First-principles data

- Ba3SrRh2O9 (P-3m1), at 6 GPa: DFT-r2SCAN mean atomic volume 14.7 Å^3/atom
- CrWMn2Rh12 (No. 139): PET-OMat-S (machine-learned potential) mean atomic volume 13.9 Å^3/atom